Computed values

orthorhombic Mg3Pt4Ge4 (space group Immm) by DFT-r2SCAN => energy of formation -0.6 eV/atom
Ca6Ge5N2 (space group Pmmn) by DFT-r2SCAN => energy of formation -0.8 eV/atom